- gas-phase ion-pair formation e⁻ + RuCp(allyl)(CO) → RuCp(allyl)⁻ + CO⁺ + e⁻: PBE0-D3(BJ)//ωB97X-D3(BJ) (remark: not checked against measurements) Eth (thermochemical, 0 K) 15.57 eV
- cubic LiRuIn2 (space group Fm-3m, no. 225): RPBE + Boltzmann transport (remark: the same calculation in r2SCAN missed its lab check) electron mean free path λ at 295 K, from the ρλ product and the phonon-limited resistivity 8.67 nm, current-weighted electron mean free path at 295 K 9.39 nm
- the reaction AlHBr* → AlBr* + H* on Al-terminated Al3Ta(110): harmonic transition-state theory on rev-vdW-DF2 (remark: this method missed its lab check on barriers) lg(k_fwd/s⁻¹) at 200 °C 7.0, lg(k_fwd/s⁻¹) at 300 °C 8.1, lg(k_fwd/s⁻¹) at 400 °C 8.9
- wurtzite-structure GaN containing 8.33 at.% calcium and 4.17 at.% tantalum relative to total cations, stress-free, one quasi-random Ga42Ca4Ta2N48 cell, uniform polarization reversal through the layered hexagonal structure: r²SCAN+rVV10 (remark: not checked against measurements) switching barrier Eb 374.4 meV per formula unit, energy difference between the reversed and initial states at fixed dopant positions 4.2 meV per formula unit, half of the polarisation reversal 2P_s along the c-axis 126.7 μC cm⁻²
- CCHCH2CCCH2CH2CHO/Ir(211): rev-vdW-DF2 shortest C–Ir bond length between adsorbate and surface 2.00 angstrom, shortest O–Ir bond length between adsorbate and surface 1.95 angstrom, r_max(C–C), adsorbate-internal bonds 1.54 angstrom, C–O bond distance in the adsorbate 1.40 angstrom
- amorphous In-Ga-Zn oxide (In:Ga:Zn = 3:1:1), In atom (bonded to 5 O; 3.97 Å from the defect) at an O vacancy holding one H (charge -1; as H on metal; the missing O was bonded to 3 In and 1 Ga; nearest metals Ga at 1.4 Å, In at 2.0 Å, In at 2.5 Å, In at 3.6 Å and Ga at 3.9 Å): r2SCAN (remark: not checked against measurements; a learned potential made the glass; metals trap two of the electrons, and in HSE06 such forms are almost never as stable as charge +1; without the cell's charged background, about 0.2 eV higher per unit of positive charge; with the core hole its sign may differ) initial-state chemical shift of the In 1s binding energy from its mean in the defect-free film 0.10 eV, change in the atom's initial-state In 1s binding energy on introducing the defect -0.04 eV
- gas-phase reaction In(OtBu)3 + NH3 → In(NH2)(OtBu)2 + tBuOH: ωB97M(2)//PBE0-D3(BJ) (remark: not checked against measurements; the saddle lies below the separated products; the reactants first form a complex; the barrier from the reactants' complex may be much higher) ΔH^‡ at 298 K for one step, referenced to isolated reactants -33.9 kJ/mol
- α-cristobalite SiO2(101) with 4.9 NH2 per nm², band of the rock of CH3 bonded to N (mixed with the rock of CH3 bonded to C; the higher in wavenumber of 2 such; 2 modes per cell) at the reacting site after the step N-H* + Hf(NEtMe)4 → N-Hf(NEtMe)3* + HNEtMe, 1.6 nm² cell: r²SCAN+rVV10 (remark: such values missed their lab check in r2SCAN+rVV10; one of several forms of this termination; the product may have lower forms) intensity-weighted mean harmonic frequency 1233 cm^-1
- gaseous VO, name: vanadium monoxide: PBE0-D3(BJ)//ωB97X-D3(BJ) (remark: not checked against measurements) vertical IP 7.50 eV, vertical electron affinity EA_v 0.91 eV, adiabatic electron affinity 0.93 eV, vertical photodetachment energy of the anion 0.94 eV
- OsBr2⁺ + Br + 2e⁻ channel in electron ionization of gaseous OsBr3: r²SCAN-D4//ωB97X-D3(BJ) (remark: not checked against measurements) Eth (thermochemical, 0 K) 11.69 eV
- H–Ge(100)(2×1) with one Ge–H bond per dimer atom, band of the twist of CH2 bonded to C and N (3 modes per cell) at the reacting site after the step Ge-H* + Hf(NEtMe)4 → Ge-Hf(NEtMe)3* + HNEtMe, 1.3 nm² cell: rev-vdW-DF2 (remark: the product may have lower forms) intensity-weighted mean harmonic frequency 1272 cm^-1
- a-SiCN:H with 21 at.% H (modeled as Si46N32C26H28), reaction Si-C + HF → Si-F + H-C of one molecule with one Si-C bond, at one 1.91 Å bond picked for a low product, with the attacked Si bonded to 2 N and 2 C, and the leaving C to 1 H and 3 Si at angles of 84°, 114° and 122° to the bond: rev-vdW-DF2 on r²SCAN+rVV10 geometries (remark: barely checked against measurements; the glass is a bond-switching model; this glass's gap and easiest reactions may be those of defects; probably about 0.2 eV too low, to judge by coupled cluster on molecules) ETS (vs. free gas + empty glass) 0.75 eV, activation energy Ea from the lowest-energy pre-reaction state at the bond 1.37 eV
- the gas-phase ion-pair formation e⁻ + α-terpinene → C10H15⁺ (SMILES C[C](C)C1=CC=C(C)CC1) + H⁻ + e⁻, parent molecule: 1-isopropyl-4-methyl-1,3-cyclohexadiene: r²SCAN-D4//ωB97X-D3(BJ) (remark: not checked against measurements) Eth (thermochemical, 0 K) 8.36 eV
- LaCl(SH) + Cl channel of gas-phase LaCl2(SH) dissociation: B2GP-PLYP-D3(BJ)//ωB97X-D3(BJ) (remark: not checked against measurements) bond strength (BDE, 0 K) 5.26 eV
- reaction SiF2(NiPr2)⁺(g) → SiF(NiPr2)⁺(g) + F(g): ωB97M-V//ωB97X-D3(BJ) (remark: not checked against measurements) ΔE of dissociation at 0 K 6.05 eV
- monolayer MoS2, after replacing 0.7 S per nm² by 2 O each, 1.40 nm² cell: HSE06//r²SCAN+rVV10 E_HOMO of the slab (vs. vacuum level) -6.74 eV, conduction band edge position of the slab vs. vacuum -4.66 eV
- N occupying the oxygen site in underdense a-InGaZnO4 (ρ = 5.24 g cm⁻³), at an O site originally bonded to Ga at 1.82 Å, In at 2.15 Å, In at 2.19 Å: r2SCAN (remark: a learned potential made the glass; not checked against measurements, and a related check on crystals missed; a single hole may be bound too weakly; one site in one model) U_eff 1.20 eV
- fluorite CaF2, fluorine-site vacancy, in its lowest form at each charge: r2SCAN (remark: the supercell may bias an open shell's anisotropy; not checked against measurements) triply degenerate eigenvalue of the elastic dipole tensor (q = 0, > 0 for dilatation of the crystal) 0.6 eV
- fourth transition state in the aqueous cleavage of the Si-N bond of Si(NH2)2F-NHSiH3 (a cluster model of silicon nitride) by water (helped by HF), 3 further explicit waters, etchant at 1 mol/L, associative path; at this point: Si-O forms: B3LYP-D4/C-PCM Si–N(leaving group) distance 1.718 angstrom, absolute value of the imaginary frequency 52 cm^-1, Si···O distance for the bond being formed 3.169 angstrom, bond angle between the attacking and departing groups 175 deg
- splitting of Ti(NH3)I* into TiI* + NH3* on the mixed nitrogen/titanium-terminated TiN(100) surface: harmonic transition-state theory on RPBE//rev-vdW-DF2 lg(k_fwd/s⁻¹) at 200 °C 6.3, lg(k_fwd/s⁻¹) at 300 °C 7.4, lg(k_fwd/s⁻¹) at 400 °C 8.1, log10 of the backward rate constant in site⁻¹ s⁻¹ at 300 °C and unit coverages 10.9
- tetragonal HfO2:La,Nb (P42/nmc, 3.12% La and 3.12% Nb relative to all cations), stress-free, one quasi-random Hf30LaNbO64 cell: r2SCAN (remark: the same calculation in r2SCAN+rVV10 missed its lab check; the tetragonal cell is distorted, and is tetragonal only on average) mean static dielectric constant at fixed strain 30.9, smallest principal static relative permittivity, strain-clamped 18.3, intermediate principal clamped static permittivity ε^S 36.9, largest principal static dielectric constant at fixed strain 37.6
- bare Ru(0001), acetone adsorbed, 1.01 nm² cell: r²SCAN+rVV10 nearest-neighbor distance from the molecule's C to surface Ru 2.13 angstrom, nearest-neighbor distance from the molecule's O to surface Ru 2.16 angstrom, maximum C-O bond elongation upon adsorption 17 %, Bader net charge of the adsorbate -0.61 e
- gas-phase dissociation Mo(MeCp)(NO) → Mo(MeCp) + NO: PBE0-D3(BJ)//ωB97X-D3(BJ) (remark: not checked against measurements; a ground state's spin is unsure) bond strength (BDE, 0 K) 3.58 eV
- the aqueous reaction Si(CH3)3(OSiH3) + NH2OH → Si(CH3)3(ONH2) + SiH3(OH), undissociated molecules at 1 mol/L in pure water, no explicit solvent: PBE0-D3(BJ)/SMD//B3LYP-D4 (remark: checked against only a few measurements) ΔG_rxn at 25 °C 20.3 kJ/mol
- the gas-phase silylation MoCp(CO)2(NO) + SiH4 → Mo(SiH3)(CO)2(NO) + CpH: CCSD(T)//ωB97X-D3(BJ) (remark: not checked against measurements) ΔH_rxn at 298 K 280.6 kJ/mol
- Cu3Au-type TiIr3, r2SCAN structure: PBEsol Fermi velocity averaged over the Fermi surface 5.74 ×10⁵ m/s
- orthorhombic Si2N2O (space group Cmc21, no. 36), substitutional germanium on the silicon site, charge -1, spin 1/2, about C1 symmetry, nucleus: O with 1 Si at 1.61 Å and 1 Ge at 1.89 Å, 1.89 Å from the atom with the most spin: DD-PBE0 on HSE06 geometries (remark: this charge is never the stable one) ¹⁷O A_iso -159 MHz, ¹⁷O anisotropic hfi parameter (A∥ − a)/2 -29.6 MHz, oxygen-17 quadrupole coupling constant (QCC) 3.87 MHz, site spin magnetisation (Voronoi-cell integration) 0.190 electrons
- SiF2 surface species on an WSi2(112) slab (tetragonal, Si-terminated): detailed balance with unit sticking on RPBE//rev-vdW-DF2 (remark: the same calculation in rev-vdW-DF2 missed its lab check on binding energies) log10 of the rate constant for desorption in s⁻¹ at 200 °C 3.2, log10 of the rate constant for desorption in s⁻¹ at 300 °C 5.6, log10 of the rate constant for desorption in s⁻¹ at 400 °C 7.2
- elementary step SiCl4* → SiCl3* + Cl* on the Si termination of tetragonal MoSi2(112) at 12.1 nm⁻² O precoverage, 1.24 nm² cell: harmonic transition-state theory on optB88-vdW//rev-vdW-DF2 (remark: the same calculation in rev-vdW-DF2 missed its lab check on clean surfaces' barriers; the surface itself rearranges; the layer has a lower arrangement that the search missed; may include a further rebuilding of the surface) lg(k_fwd/s⁻¹) at 200 °C -1.0, lg(k_fwd/s⁻¹) at 300 °C 1.5, lg(k_fwd/s⁻¹) at 400 °C 3.2
- dissociative ionization of gaseous PN by electron impact to give P + N⁺ + 2 e⁻, parent molecule: phosphorus mononitride: r²SCAN-D4//ωB97X-D3(BJ) (remark: not checked against measurements) Eth (thermochemical, 0 K) 20.69 eV
- gaseous IrCl2: PBE0-D3(BJ) (remark: spin-orbit coupling is treated only roughly) broken-symmetry (BS) doublet energy referenced to the quartet 50.5 kJ/mol
- a-InGaZnO (In:Ga:Zn = 5:1:6), In atom (bonded to 6 O; 3.59 Å from the defect) at an O vacancy (charge 0; the missing O was bonded to 1 In and 3 Zn; nearest metals In at 1.5 Å, Zn at 1.8 Å, Zn at 1.9 Å, Zn at 2.6 Å and Zn at 3.0 Å): r2SCAN (remark: such values missed their lab check, which had only other elements; a learned potential made the glass) ¹¹⁵In NMR quadrupolar coupling parameter C_Q 240 MHz, electric field gradient asymmetry parameter 0.47